First-principles data

Compound & Space group & System & Method & Remark & Result \\
\hline
elemental silicon (Si) & Fd$\bar{3}$m & ordered alloy with Be on 1 of 16 Si sites, neutral Si$_{15}$Be supercell, space group F$\bar{4}$3m, (111)[11$\bar{2}$] shear, all other stress components relaxed & r²SCAN & - & true shear stress τ at γ = 21% 7.06 GPa; true shear stress τ at γ = 24.5% 7.71 GPa; true shear stress τ at γ = 28% 8.02 GPa; true shear stress τ at γ = 31.5% 8.36 GPa; true shear stress τ at γ = 35% 8.65 GPa; true shear stress τ at γ = 38.5% 8.59 GPa \\
AlN & P63mc & ordered alloy with C on 1 of 8 Al sites, wurtzite structure, neutral Al7CN8 cell of symmetry P3m1, in shear on (10-10) along [-12-10], other stresses relaxed & r²SCAN & run without spin, though a magnetic state lies lower at the highest stress & true shear stress τ at γ = 19.2% 18.7 GPa; true shear stress τ at γ = 21% 18.9 GPa; true shear stress τ at γ = 22.8% 18.2 GPa; true shear stress τ at γ = 24.5% 15.5 GPa \\
gallium mononitride (GaN) & P6$_3$mc & ordered alloy with Cd on 1 of 8 Ga sites, wurtzite, charge-neutral Ga$_7$CdN$_8$ supercell, space group P3m1, (10$\bar{1}$0)[$\bar{1}$2$\bar{1}$0] shear, other stress components relaxed & r²SCAN & run without spin, though a magnetic state lies lower at the highest stress & true shear stress τ at γ = 1.4% 1.10 GPa; true shear stress τ at γ = 3.5% 2.75 GPa; true shear stress τ at γ = 7% 5.46 GPa; true shear stress τ at γ = 10.5% 8.12 GPa; true shear stress τ at γ = 14% 10.7 GPa; true shear stress τ at γ = 17.5% 12.9 GPa \\